Calculated properties

## LiOH·H₂O [C2/m], free carriers (electrons)
r²SCAN+SOC results
S (300 K, doping 1e+18 cm⁻³): -418 μV K⁻¹
S (300 K, doping 1e+19 cm⁻³): -226 μV K⁻¹
S (300 K, doping 1e+20 cm⁻³): -76 μV K⁻¹

## strontium tungsten nitride (Sr₂WN₃) [P1̄]
HSE06+SOC results
Seebeck coefficient at zero doping and 900 K with 1/τ(E) ∝ DOS(E): -972 μV K⁻¹

## CaMnSiO4 [Pnma]
r²SCAN+U results
shortest Si–O bond length: 1.62 Å
shortest Mn–O bond length: 2.17 Å
shortest Ca–O bond length: 2.30 Å

## scandium telluride (Sc₂Te₃) [C2/m], at 300 K
r²SCAN+rVV10 results
cutoff frequency for 50% of the phonon heat transport: 38 1/cm
cutoff frequency for 90% of the phonon heat transport: 102 1/cm

## AuSbTe [C2/c], at 300 K
r²SCAN+rVV10 results
a-axis phonon thermal conductivity κ_ph: 2.8 W m⁻¹ K⁻¹
b-direction phonon thermal conductivity k_ph: 1.3 W m⁻¹ K⁻¹
lattice thermal conductivity along the c axis: 2.9 W m⁻¹ K⁻¹

## ZrSi₂O₆ [C2/c]
DFT (r2SCAN) results
first moment of the normalized zirconium partial phonon density of states: 236 1/cm
first moment of the normalized silicon partial phonon density of states: 591 1/cm
first moment of the normalized oxygen partial phonon density of states: 512 1/cm

## barium indium phosphide (Ba₃In₂P₄) [C2/c], free holes
HSE06+SOC results
S (600 K, doping 1e+18 cm⁻³): 536 μV K⁻¹
S (600 K, doping 1e+19 cm⁻³): 340 μV K⁻¹
S (600 K, doping 1e+20 cm⁻³): 167 μV K⁻¹
S (600 K, doping 1e+21 cm⁻³): 70 μV K⁻¹

## Cu2Sc2Ge4O13 [P21/m]
DFT (r2SCAN) results
first moment of the normalized copper partial phonon density of states: 203 1/cm
first moment of the normalized scandium partial phonon density of states: 285 1/cm
first moment of the normalized germanium partial phonon density of states: 301 1/cm
first moment of the normalized oxygen partial phonon density of states: 473 1/cm

## gallium zirconium iodide (Ga₂ZrI₆) [R3̄]
r²SCAN+rVV10 results
high-frequency edge of the phonon DOS: 203 1/cm
highest zone-center longitudinal optical phonon frequency: 203 1/cm
phonon band centre: 85 1/cm
Debye temperature from the mean phonon frequency: 162 K
widest phononic band gap: 35 1/cm
E_ZPE: 15.7 meV atom⁻¹

## cesium rubidium bismuth fluoride (Cs₂RbBiF₆) [Fm3̄m], free holes
HSE06+SOC results
S (300 K, doping 1e+18 cm⁻³): 682 μV K⁻¹
S (300 K, doping 1e+19 cm⁻³): 483 μV K⁻¹
S (300 K, doping 1e+20 cm⁻³): 288 μV K⁻¹
S (300 K, doping 1e+21 cm⁻³): 114 μV K⁻¹

## Cu₃NbSe₃S [R3m]
DFT (r2SCAN) results
clamped-ion dielectric permittivity ε(∞): 6.76
ε_ion: 0.28
optical index n: 2.60
optical anisotropy Δn: 0.027
below-bandgap Fresnel reflectance: 0.197
α_el: 27.8 Å³ per formula unit

## calcium ruthenium oxide (Ca₂Ru₂O₇) [Ima2]
hybrid DFT (HSE06) results
clamped-ion dielectric permittivity ε(∞): 7.44
optical index n: 2.73
optical anisotropy Δn: 0.228
below-bandgap Fresnel reflectance: 0.215
α_el: 21.7 Å³ per formula unit

## AgZnPS₄ [I4̄], at 600 K
DFT (r2SCAN) results
κ_L along a in a single 100 nm grain: 0.66 W m⁻¹ K⁻¹
lattice thermal conductivity along the b axis within a single 100 nm grain: 0.66 W m⁻¹ K⁻¹
c-axis κ_ph within one 100 nm crystallite: 0.67 W m⁻¹ K⁻¹

## lanthanum copper oxide (LaCuO₃) [Pbcm]
DFT (r2SCAN) results
c_v at 298 K: 0.394 kJ/(kg K)

## strontium tin oxide (Sr₂SnO₄) [P4₂/ncm], free carriers (electrons)
HSE06+SOC results
peak thermoelectric power factor per relaxation time at room temperature: 2.6 ×10¹⁰ W/(m K² s)
peak thermoelectric power factor per relaxation time at 600 K: 7.3 ×10¹⁰ W/(m K² s)
peak thermoelectric power factor per relaxation time at 900 K: 13 ×10¹⁰ W/(m K² s)

## Mn2GeS4 [Pnma], at 600 K
DFT (r2SCAN) results
κ_L along a in a single 100 nm grain: 0.82 W m⁻¹ K⁻¹
lattice thermal conductivity along the b axis within a single 100 nm grain: 1.1 W m⁻¹ K⁻¹
c-axis κ_ph within one 100 nm crystallite: 1.3 W m⁻¹ K⁻¹

## magnesium tin fluoride (MgSnF₆) [R3̄], free holes
r²SCAN+SOC results
remark: The holes are so heavy that they may hop rather than move in bands, which the calculation assumes
S (300 K, doping 1e+18 cm⁻³): 859 μV K⁻¹
S (300 K, doping 1e+19 cm⁻³): 661 μV K⁻¹
S (300 K, doping 1e+20 cm⁻³): 462 μV K⁻¹
S (300 K, doping 1e+21 cm⁻³): 266 μV K⁻¹

## La2Pt2O7 [Fd-3m]
DFT (r2SCAN) results
remark: without LO-TO splitting
maximum zone-center phonon frequency (no LO-TO splitting): 613 1/cm

## BaAuTeF [P4/nmm]
r²SCAN+rVV10 results
remark: has imaginary modes; without LO-TO splitting
maximum zone-center phonon frequency (no LO-TO splitting): 237 1/cm

## rubidium bismuth oxide (RbBiO₂) [C2/c]
DFT (r2SCAN) results
temperature coefficient of the valence band edge at room temperature (fixed lattice): 0.31 meV/K
zero-point shift ΔE_VBM without lattice expansion: 173 meV
fixed-lattice ΔE_VBM(300 K): 225 meV

## manganese iron niobium oxide (Mn₂FeNbO₆) [R3], at 300 K
r²SCAN+U results
κ_L along a in a single 100 nm grain: 3.7 W m⁻¹ K⁻¹
lattice thermal conductivity along the b axis within a single 100 nm grain: 3.7 W m⁻¹ K⁻¹
c-axis κ_ph within one 100 nm crystallite: 3.2 W m⁻¹ K⁻¹

## silver zinc manganese oxide (Ag₂ZnMnO₄) [P2/m]
hybrid DFT (HSE06) results
clamped-ion dielectric permittivity ε(∞): 6.68
optical index n: 2.58
optical anisotropy Δn: 0.220
below-bandgap Fresnel reflectance: 0.195
α_el: 15.0 Å³ per formula unit

## YWN3 [Ama2], electrons
r²SCAN+SOC results
S (600 K, doping 1e+18 cm⁻³): -614 μV K⁻¹
S (600 K, doping 1e+19 cm⁻³): -415 μV K⁻¹
S (600 K, doping 1e+20 cm⁻³): -219 μV K⁻¹
S (600 K, doping 1e+21 cm⁻³): -51 μV K⁻¹

## CuBF₄ [P2₁/c]
DFT (r2SCAN) results
c_v at 298 K: 0.711 kJ/(kg K)